Crystal	Case	Theory	Remark	Log10 of the uptake rate on W(110) over that on SiO2 (150 °C)	Log10 of the uptake rate on W(110) over that on SiO2 (250 °C)	Log10 of the uptake rate on W(110) over that on SiO2 (350 °C)
bare W(110) versus amorphous SiO2 with 4.1 OH per nm²	initial uptake of tetrakis(dimethylamido)zirconium after the inhibitor aniline (100 Pa; a full layer wherever it stays), precursor at 10 Pa	transition-state theory on optB88-vdW//r2SCAN+rVV10 (no better than guessing on published processes)	r2SCAN+rVV10 missed its lab check on sticking probabilities; first steps on ideal surfaces, not a film's selectivity; one patch of a glass that a learned potential made; the slab has a lower form; this approach missed its lab check on selectivity; uptake on SiO2 may be too high; uptake on W(110) is rough	-4.1	-5.5	-6.3